Simulation summary

AgSO3F (P21)
functional: GW (G₀W₀@r2SCAN)
computed E_g: 5.74 eV

TiNbAuZn (Pmmm)
functional: DFT (r2SCAN)
computed E_g: 0.00 eV

PbAl2Sb2O7 (R32)
functional: DFT (r2SCAN)
computed E_g: 3.22 eV

SrGe2As2 (P42mc)
functional: hybrid DFT (HSE06)
computed E_g: 0.51 eV

Cs3WF6 (P4/mnc)
functional: hybrid DFT (HSE06)
computed E_g: 2.61 eV

K6AtCl5 (C2/m)
functional: hybrid DFT (HSE06)
computed E_g: 5.14 eV

Sr2CaCu3O6 (P4/mmm)
functional: DFT (r2SCAN)
computed E_g: 0.00 eV

Au3AlBi2 (Pm)
functional: hybrid DFT (HSE06)
computed E_g: 0.00 eV

CaMnC (P4/nmm)
functional: hybrid DFT (HSE06)
computed E_g: 0.00 eV

Ni2TiGe (Fm-3m)
functional: hybrid DFT (HSE06)
computed E_g: 0.00 eV

SrY2Mg (P4mm)
functional: DFT (r2SCAN)
computed E_g: 0.00 eV

ZrRuIn5 (P4/mmm)
functional: DFT (r2SCAN)
computed E_g: 0.00 eV

HfNBr (Pmmn)
functional: hybrid DFT (HSE06)
computed E_g: 3.23 eV

LiSrMoF6 (P312)
functional: hybrid DFT (HSE06)
computed E_g: 4.57 eV

SrEuAg2As2 (P-3m1)
functional: hybrid DFT (HSE06)
computed E_g: 0.13 eV

SrLaPdPt (Amm2)
functional: DFT (r2SCAN)
computed E_g: 0.00 eV

C30H36Br2N2O4 (P-1)
functional: hybrid DFT (HSE06)
computed E_g: 2.57 eV

Zn2CrSbO6 (P21/m)
functional: r2SCAN+U
computed E_g: 1.96 eV

Na3Ag5Cl8 (R-3m)
functional: hybrid DFT (HSE06)
computed E_g: 3.02 eV

Ca2NiWO6 (C2/m)
functional: hybrid DFT (HSE06)
computed E_g: 4.27 eV

TmMoO4Cl (C2/m)
functional: DFT (r2SCAN)
remark: 4f levels left out
computed E_g: 2.89 eV

InSbO4 (P21/c)
functional: DFT (r2SCAN)
computed E_g: 1.68 eV

Sr2GeP2 (P21/c)
functional: hybrid DFT (HSE06)
computed E_g: 1.03 eV

Ag2AuI4 (P-42m)
functional: r2SCAN+rVV10
computed E_g: 0.00 eV

BaTe3 (Pmm2)
functional: hybrid DFT (HSE06)
computed E_g: 0.00 eV

LiFe2OF5 (Pc)
functional: r2SCAN+U
computed E_g: 3.12 eV

MgZnMo2N4 (P-3m1)
functional: DFT (r2SCAN)
computed E_g: 0.90 eV

Cu3GeS4 (Pmn21)
functional: hybrid DFT (HSE06)
computed E_g: 0.00 eV

K3BiO3 (I-43m)
functional: DFT (r2SCAN)
computed E_g: 3.36 eV

C26H20B2Cl2N4O4 (P-1)
functional: hybrid DFT (HSE06)
computed E_g: 1.89 eV

K2TmPuO6 (Fm-3m)
functional: hybrid DFT (HSE06)
remark: 4f levels left out
computed E_g: 3.11 eV

Sr3CaFe4O12 (P4/mmm)
functional: hybrid DFT (HSE06)
computed E_g: 0.00 eV